Ni4SiSn7Sr4 (Cm) | AM05 (remark: doubtful: it includes the strain energy of another functional's geometry) | enthalpy of mixing ΔH_mix from the Cmcm end members SrNiSi2 and SrNiSn2: 21.61 meV/atom